| formula | system | functional | remark | relative free energy ΔG of IM1 at 25 °C (bond still intact, new ligand other than water at the metal centre, separated reactants taken as zero) [kJ mol⁻¹] | Gibbs energy at 25 °C of the 2nd TS (Ga–F bond formation, 2 hydrogen transfers) minus that of the separated reactants [kJ mol⁻¹] | relative Gibbs energy of TS3 (Ga-N scission, 25 °C, separated reactants = 0) [kJ mol⁻¹] |
|---|---|---|---|---|---|---|
| Ga–N bond cleavage in Ga(OH)2(H2O)-NHGa(OH)2(H2O) (a cluster model of GaN) by HF2⁻ in aqueous solution | 3 additional explicit waters, etchant concentration 1 mol/L, via initial coordination of the entering group to the metal | ωB97M-V/SMD//B3LYP-D4 | this method missed its lab check; includes the metal's uptake of water; the metal may hold too few waters; forms with a further bridge, which can be much lower, were left out | -22.6 | -11.2 | 14.3 |